Calculated properties

A F(O) center (site 1 of 4) in Ta2AlScO8 (Imm2) (1/24 substitution) was studied in DFT (PBE), where its substitution energy equals 0.84 eV.
An As(Se) center in Sn2SeO3 (R-3m) (1/4 substitution) was studied in DFT-LDA (remark: doubtful: it includes the strain energy of another functional's geometry), where its substitution energy equals 2.25 eV.